When the reaction O-AlEt2* + O3 → O-AlEt(OOOEt)* (oxidant's insertion; following O-H* + AlEt3 → O-AlEt2* + C2H6; the grafted Al is bonded to one O and one OH of the surface) on α-cristobalite SiO$_{2}$(101) with 4.9 Q3 silanols (single Si-OH) per nm² (surface supercell of 1.63 nm²) is calculated with r2SCAN+rVV10 (remark: an electron probably moves on adsorption; the surface has already gained unpaired spins), the change in the pre-reaction adsorption energy on including ZPE is -0.02 eV. When the aqueous equilibrium [Ba(H$_{2}$O)$_{9}$]²⁺ + C$_{2}$H$_{4}$O$_{7}$P$_{2}$⁴⁻ ⇌ [Ba(C$_{2}$H$_{4}$O$_{7}$P$_{2}$)(H$_{2}$O)$_{4}$]²⁻ + 5 H$_{2}$O (ligand, in any protonation state: 1-hydroxyethane-1,1-diphosphonate) is calculated with ωB97M-V/C-PCM//B3LYP-D4 with no outer waters (remark: the same calculation in ωB97M-V/SMD missed its lab check), the log10 of the stability constant at 25 °C is 25.8. We ran HSE06 hybrid DFT on the (Sr$_{Hf}$–C$_{O}$) defect complex in m-HfO$_{2}$ (charge -1, spin 1/2, on the O site with 3 Hf at a mean 2.08 Å, about C1 symmetry, nucleus: O with 1 C at 1.47 Å and 3 Hf at 2.19 to 2.24 Å, 1.47 Å from the atom with the most spin) and found that its PAW-sphere p spin population of the atom is 0.040 electrons. We ran transition-state theory on r2SCAN+rVV10 with RPBE's prefactor on a single Ru adatom at a close-packed step on vicinal Ni(100) (remark: this method missed its lab check on barriers; the adatom is metastable, as it's lower once it enters or rearranges the surface) and found that its terrace hopping rate per path at 25 °C is 0.012 s⁻¹, its terrace hopping rate per path at 100 °C is 9.0 s⁻¹, its terrace hopping rate per path at 250 °C is 18000 s⁻¹ and its terrace hopping rate per path at 400 °C is 1.2e+06 s⁻¹.